DFT results

Q: What does rev-vdW-DF2 give for rhombohedral BaCaSbI [R3m, No. 160]?
A: The magnetic moment is 0.00 μB per atom.

Q: What does r²SCAN give for SrIr2O4 [P21/m]?
A: The magnetic moment is 0.00 μB per atom.